DFT results

trivalent Si center back-bonded to two Si atoms and one O atom near the Si(001)/HfO2 interface, 0.4 Å into the Si from interface 1, the upper (001) face of Si against HfO2, total charge 0, reaction: Si-H + H2O → Si-OH + H2 by HISS (remark: one path at one site in one model; not checked against measurements) => transition-state energy relative to the isolated neutral passivated site and gas-phase H2O 1.58 eV, relative energy of the final state (zero = neutral passivated site alone + H2O gas) -0.59 eV
near-interface Si dangling bond (back bonds: 2 N, 1 O) in Si4O5N2 on Si(001), 1.9 Å into the amorphous Si4O5N2 from interface 1, total charge 0, reaction: Si-Cl + H2O → Si-OH + HCl by r²SCAN (remark: one path at one site in one model; more than one step, with one saddle converged; not checked against measurements) => transition-state energy relative to the isolated neutral passivated site and gas-phase H2O 1.38 eV